Simulation summary

When TiTa$_3$C (space group Pm) is calculated with GGA-PBEsol, the net magnetic moment μ is 0.00 μB/atom.

We ran r²SCAN on GdSc3O6 (space group Ibca) (remark: the magnetic order is undecided) and found that its net magnetic moment μ is 0.70 μB/atom.

We ran r2SCAN+rVV10 on Ta$_2$Bi$_2$O (space group P1) and found that its net magnetic moment μ is 0.00 μB/atom.

When Co$_3$Pd$_3$C (space group P31m) is calculated with r²SCAN (remark: the magnetic order is undecided), the net magnetic moment μ is 0.78 μB/atom.

When Rh$_5$As$_2$ (space group R$\bar{3}$) is calculated with r2SCAN+rVV10, the net magnetic moment μ is 0.00 μB/atom.

When Ti$_4$SiN$_3$ (space group P6$_3$/mmc) is calculated with r²SCAN, the net magnetic moment μ is 0.00 μB/atom.

We ran r2SCAN+rVV10 on MgSi$_7$As$_2$ (space group I$\bar{4}$m2) and found that its net magnetic moment μ is 0.00 μB/atom.

We ran HSE on CsFeO$_2$ (space group Pnma) and found that its net magnetic moment μ is 0.00 μB/atom.

When L12 Fe$_3$Pt is calculated with r²SCAN, the net magnetic moment μ is 2.34 μB/atom. Measurements on it find a saturation moment per atom of 2.2 μB (Cu3Au (L1_2) type, ordered, extrapolated to 0 K, magnetization).

When Cu$_2$HfO$_4$ (space group P2$_1$) is calculated with r²SCAN, the net magnetic moment μ is 0.00 μB/atom.

We ran r2SCAN+rVV10 on SbCNS$_3$F$_6$ (space group P$\bar{1}$) (remark: the magnetic order is undecided) and found that its net magnetic moment μ is 0.08 μB/atom.

We ran r²SCAN on Li$_4$NiCu$_{22}$ (space group F$\bar{4}$3m) and found that its net magnetic moment μ is 0.00 μB/atom.

When Na$_4$HgS$_3$ (space group Amm2) is calculated with HSEsol, the net magnetic moment μ is 0.00 μB/atom.

We ran r²SCAN on Li$_3$ScNi$_2$ (space group P$\bar{1}$) and found that its net magnetic moment μ is 0.00 μB/atom.

We ran r²SCAN on V(AsO$_3$)(O$_2$) (space group Cc) and found that its net magnetic moment μ is 0.00 μB/atom.

When CoSc$_2$VN$_4$ (space group P$\bar{1}$) is calculated with HSE (remark: the magnetic order is undecided), the net magnetic moment μ is 0.00 μB/atom.